We ran r2SCAN on r2SCAN+rVV10 geometries on a surface Zr atom (bonded to 7 O; 1.6 Å below the adsorbate-free surface's top heavy atom) beside reacted H2O2 (split into HO2 (on Zr) and H (on O)) on ZrO₂(-111) (monoclinic, hydroxylated, bridging OH at 4.5 nm⁻²) (0.75 nm⁻² coverage) (remark: other products may be lower) and found that its Zr Bader charge (ground state) is 2.65 e and its Bader charge on Zr in the core-hole state, including the charge of the hole is 2.71 e.